Calculated properties

Calculations on H2GaBr5 (P1) with rVV10 yield a heat of formation of -0.71 eV atom⁻¹.
With SevenNet-l3i5 (machine-learned potential), we obtain for CrPd2Ni3P3 (Amm2) a Voigt–Reuss–Hill shear modulus of 31.37 GPa, a Young's modulus (Voigt–Reuss–Hill average) of 89.35 GPa, a max. Γ phonon freq. (computed cell) of 360.1 cm⁻¹, a mixing energy relative to PdNiP and CrNiP in the P-62m structure of 4.380 meV atom⁻¹, a ν (Hill average) of 0.424 and a polycrystalline longitudinal sound velocity of 5.415 km/s.
Calculations on V4C2SSe (P-6m2) with HSE06 yield an elastic constant C33 of 355.7 GPa, an elastic constant C44 of 122.4 GPa, a ν (Hill average) of 0.326, a polycrystalline longitudinal sound velocity of 7.189 km/s, a polycrystalline shear wave velocity of 3.651 km/s and a Debye temperature from elastic wave velocities of 538.3 K.
With r2SCAN, we obtain for GeSi2 (P3m1) a heat of formation of 0.01 eV atom⁻¹.